Within RPBE, Ag at the Σ9 (111)/(-1-15)[1-10] asymmetric tilt grain boundary in fcc Cu (solute concentration per unit boundary area: 1.0 nm⁻²) (remark: the same calculation in r2SCAN missed its lab check; a lower structure may exist) is found to have an impurity segregation energy at its preferred segregation site, relative to its preferred site in bulk copper (negative if bound) of -0.37 eV.
Ti(OtBu)4 adsorbed on α-cristobalite SiO2(101) with 4.9 single silanols per nm² (coverage 0.61 per nm², intact) was studied in r2SCAN+rVV10, where its q$_{ads}$ (Bader, net) equals 0.09 e and its ΔE$_{vac}$ on adsorption equals -1.13 eV.
Within DFT-r2SCAN, Ge on Si's site next to interstitial Si in diamond cubic Si (space group Fd-3m) (charge +2) (remark: such values missed their lab check; one k-point can split like atoms by about 0.3 eV; the frozen core may make Si's shifts 10 to 20% too large) is found to have a ΔE$_{B}$(Si 2p) relative to the perfect crystal (initial state, mean of 3 atoms 4.9 Å from the defect centre) of 0.43 eV.
Within r2SCAN+rVV10, wurtzite AlN with 8.33% Ca and 8.33% Zr on the cation sublattice ((0001) layer biaxially strained by -2%, one Al$_{40}$Ca$_{4}$Zr$_{4}$N$_{48}$ quasirandom cell, no configurational averaging) (remark: not checked against measurements) is found to have a cell length a of 3.142 Å and a c-axis lattice parameter of 5.127 Å.
Within transition-state theory on rev-vdW-DF2//r2SCAN+rVV10, the reaction Si(nPr)(OMe)3 → Si(nPr)(OMe)2* + OMe* (Si(nPr)(OMe)3 = trimethoxy(propyl)silane) on clean Mo(110) (1.12 nm² surface unit cell, gas-phase pressure of 10 Pa) (remark: this method missed its lab check on sticking probabilities; a lower path may exist; the adsorbed molecule has a nearly broken bond) is found to have a log10 of the site-normalised net rate (s⁻¹) at 150 °C, parallel reactions not considered of 4.3, a log10 of the site-normalised net rate (s⁻¹) at 250 °C, parallel reactions not considered of 4.3, a log10 of the site-normalised net rate (s⁻¹) at 350 °C, parallel reactions not considered of 4.2 and a log10 of the site-normalised net rate (s⁻¹) at 450 °C, parallel reactions not considered of 2.5.
C$_{2}$H$_{2}$ adsorbed on the Ru (10$\bar{1}$5) facet was studied in rev-vdW-DF2 (remark: this method missed its lab check), where its adsorption energy, with more negative values meaning stronger binding equals -3.33 eV and its ΔE$_{form}$ (ref. CH$_{4}$(g) and H$_{2}$(g)) equals 1.18 eV.
MeCHO adsorbed on amorphous Si3N4 with 4.3 NH2 and 4.3 NH per nm² (coverage 0.86 per nm², intact) was studied in ωB97M-V//r2SCAN+rVV10 (remark: not checked against measurements; one small patch, and a learned potential made the glass; the surface is metastable, as it has a lower form; at best metastable, as a reacted form is lower in r2SCAN+rVV10), where its E$_{ad}$ (negative values indicate attraction to the surface) equals -0.77 eV.
Within HSE06 ΔSCF on r2SCAN geometries, a Ga atom (neighbours O at 1.81, 1.82, 1.88 and 1.90 Å; nearest metal Zn at 3.01 Å; 2.41 Å from the defect) at interstitial H (charge +1; as a hydroxyl; nearest metals Ga at 2.4 Å, Zn at 2.7 Å, Zn at 2.9 Å, Zn at 2.9 Å and Ga at 3.1 Å) in low-density amorphous InGaZnO$_{4}$ (5.24 g/cm³) (remark: not checked against measurements; a learned potential made the glass; without the cell's charged background, about 0.2 eV higher per unit of positive charge) is found to have a ΔE$_{B}$(Ga 2p) with respect to the pristine-film Ga average of 0.20 eV.